First-principles data

With DD-RSH-CAM with spin-orbit coupling, we obtain for chalcopyrite BeSiAs2 [I-42d, #122] a calculated band gap of 1.59 eV.